DFT results

## c-indium(III) oxide, In-site vacancy, charge +2, spin 3/2, on the In site with 6 O at a mean 2.19 Å, about C2 symmetry, nucleus: In with 5 O at 2.10 to 2.19 Å, 4.57 Å from the atom with the most spin, mean of 2 alike
DD-PBE0 on HSE06 geometries results
remark: a lower, rearranged state exists; the state is in doubt; the ground state is unsure
quadrupole coupling eQVzz/h of ¹¹⁵In: 290 MHz
net spin on the atom (in its Voronoi cell): -0.001 electrons

## IGZO [P2/m], Ir substituting for Ga, Ga and Zn ordered in rows, charge +3, spin 1/2, about Cs symmetry, nucleus: In with 6 O at 2.15 to 2.23 Å, 4.87 Å from the atom with the most spin
HSE results
quadrupole coupling eQVzz/h of ¹¹⁵In: 187 MHz
field-gradient asymmetry η: 0.41
net spin on the atom (in its Voronoi cell): 0.000 electrons